DFT results

| Crystal | Symmetry | Theory | Remark | Site-resolved spin magnetic moment of Ir [μB] |
|---|---|---|---|---|
| HoIr | Pm-3m, #221 | r²SCAN | 4f moments left out | 0.21 |